Computed values

Compound & Space group & Case & Theory & Lowest optical-branch frequency at the BZ center (negative for an imaginary mode) [cm^-1] \\
\hline
YK$_{2}$SbTe$_{4}$ & P2/m & - & PET-OMat-S (machine-learned potential) & 42.18 \\
MgCaSrAsSb & Cmc2$_{1}$ & - & PBEsol & 56.20 \\
fluorite-type In$_{2}$Pt & - & +3% [110]/[001] shear strain & HSE06 & 130.8 \\
TaPt5 & Cmmm & - & EAM (force field) & 78.54 \\